First-principles data

With r2SCAN+D3(BJ), we obtain for Cl at the Se position (ClSe) (site 1 of 3) in monoclinic As2Se3 (site fraction 1/24) a cell parameter a of 4.331 Å, a b of 9.930 Å, a length of lattice vector c of 12.81 Å, an average of the 2 shortest interatomic distances from the doping site of 2.673 Å and a relative variation of the volume per atom of -0.251 %. With r²SCAN, we obtain for Zr at the Ta position (ZrTa) (site 1 of 2) in TaRh [Pmma, no. 51] (site fraction 1/12) a cell parameter a of 13.71 Å, a b of 2.870 Å, a length of lattice vector c of 4.812 Å, an average of the 12 shortest interatomic distances from the doping site of 2.848 Å and a relative variation of the volume per atom of 0.942 %. Calculations on In2AlBSb4 [Pmm2, no. 25] with r²SCAN yield a cell parameter a of 4.296 Å, a b of 8.636 Å and a length of lattice vector c of 6.247 Å. With r²SCAN, we obtain for Li at the Co position (LiCo) in Heusler MnCo2Si (site fraction 1/16) a cell parameter a of 5.584 Å, an average of the 8 shortest interatomic distances from the doping site of 2.415 Å and a relative variation of the volume per atom of -0.001 %.